Simulation summary

Q: What does r2SCAN give for Sr3SiP4 in Pnma (at 600 K)?
A: The phonon frequency at which cumulative κ_lat reaches 50% of the total is 42 1/cm and the phonon frequency at which cumulative κ_lat reaches 90% of the total is 111 1/cm.

Q: What does r2SCAN give for the thallium nickel selenide Tl₂Ni₃Se₄ in Fmmm (remark: may be too low, without LO-TO splitting)?
A: The phonon cutoff frequency is 300 1/cm.